Simulation summary

Fm-3m CaSe(100) on I4/mmm BaO2(001) by r²SCAN+rVV10 with HSE06 band edges -> valence offset (film less substrate) 1.09 eV, conduction offset (film less substrate) 0.08 eV
interface between Ge₀.₉Tb₀.₁O₁.₉₅ and GaN by r²SCAN with hybrid band edges (remark: a learned potential made the glass; this method failed a lab check: barrier for electrons; 4f levels left out) -> electron barrier 1.116 eV
BaWO₄(001) (I4₁/a)/LaInO₃(100) (Pnma) by r²SCAN+rVV10 -> work of separation 0.87 J/m², shortest distance across 2.36 Å, interface dipole -0.30 eV
Fd-3m SrPd2(111) on P42/mnm MoO2(101) by r²SCAN+rVV10 -> work of separation 2.56 J/m², shortest distance across 2.42 Å